First-principles data

When vacancy-mediated migration of Cd in RhSi (rhodium silicide) (space group Pnma) (Si sublattice, paired with V_Si, lattice parameters b < a < c) is calculated with DFT (r2SCAN), the Bader charge of Cd (in the lowest state) is 0.38 e, the magnetic moment of Cd (in the lowest state) is 0 μB, the relaxation volume (in the lowest state) is 4.6 Å³, the shortest Cd-Rh distance (in the lowest state) is 2.59 Å and the shortest Cd-Si distance (in the lowest state) is 2.65 Å.
We ran harmonic transition-state theory on RPBE//rev-vdW-DF2 on the reaction Ru(Me-amd)2(CO)2* → Ru(Me-amd)(CO)2* + Me-amd* on Ru(10-15) precovered with 10.6 B per nm² (1.69 nm² cell, Me-amd: N,N'-dimethylacetamidinate) (remark: the surface itself rearranges; the search may have missed a lower arrangement of the layer; only an estimate, as no saddle converged; may be too fast, as any rise to the separated fragments isn't counted) and found that its log10 of the reaction probability per collision from the gas (300 °C) is -3.9.
When the aqueous conversion of [Zn(C5H7O2)2(H2O)2] (octahedral, singlet, ligand bound by 4 carbonyl O) to [Zn(C5H7O2)2(H2O)] (trigonal bipyramidal, singlet, ligand bound by 4 carbonyl O) (balanced by liquid water; ligand, in any protonation state: acetylacetonate) is calculated with LC-ωPBE-D3(BJ)/SMD//B3LYP-D4 with no outer waters (remark: not checked against measurements), the standard Gibbs energy change at 25 °C is -8.7 kJ/mol.
When Ni substituting for Mg in B1 MgO (charge 0, spin 1, about Oh symmetry, nucleus: Mg with 6 O at 2.10 Å, 4.21 Å from the atom with the most spin, mean of 6 alike) is calculated with hybrid DFT (HSE06) (remark: the isotropic part lacks core polarization), the principal ²⁵Mg hyperfine value (smallest in size) is -0.70 MHz, the principal ²⁵Mg hyperfine value (middle in size) is -0.70 MHz and the principal ²⁵Mg hyperfine value (largest in size) is -1.12 MHz.
We ran LAK on r²SCAN geometries on an O atom (bonded to 2 Ga and 1 Zn; 3.00 Å from the defect) at an O vacancy holding two H (charge +2; as one H on metal and a hydroxyl; the missing O was bonded to 3 Ga; nearest metals Ga at 1.9 Å, Ga at 2.0 Å, Ga at 2.1 Å, Zn at 3.0 Å and Ga at 3.1 Å) in amorphous Ga-Zn-O with Ga:Zn = 5:1 (remark: such values missed their lab check; a learned potential made the glass) and found that its quadrupole coupling C_Q of ¹⁷O is 4.42 MHz.
We ran DFT (r2SCAN) on an isolated 3.96 nm thick (010) slab of ZrSi₂ (zirconium silicide) (space group Cmcm) (26 atomic layers, Si termination top and bottom, bulk-truncated d_12(Si–Zr) = 2.14 Å) (remark: this method missed its lab check on elements' work functions) and found that its work function is 5.36 eV.
We ran HISS on a complex of a Si vacancy and Ge substituting for Si in 4H-SiC (Si(k) and Si(k) sites, total magnetization 2 μ_B (q = -2) and 1 μ_B (q = -3)) (remark: the spin is unsure; the pair isn't bound at some charges; from an extrapolated curve; such barriers missed their lab check, and real ones can be far lower) and found that its classical capture barrier from the configuration-coordinate curves (electron capture at charge -2) is 0.02 eV.
When a complex of Zr substituting for Y and Si substituting for Y in cubic Y₂O₃ (ground-state configuration in each charge state) is calculated with hybrid DFT (HSE06) (remark: not checked against measurements), the relaxation volume (charge 0) is -9.0 Å³, the slope of the formation energy with tensile biaxial strain in the (001) plane (charge 0, minimum over orientations) is 18 meV/%, the slope of the formation energy with tensile biaxial strain in the (001) plane (charge 0, maximum over orientations) is 131 meV/%, the slope of the formation energy with tensile strain under uniaxial stress along [110] (charge 0, minimum over orientations) is -46 meV/% and the slope of the formation energy with tensile strain under uniaxial stress along [110] (charge 0, maximum over orientations) is 128 meV/%.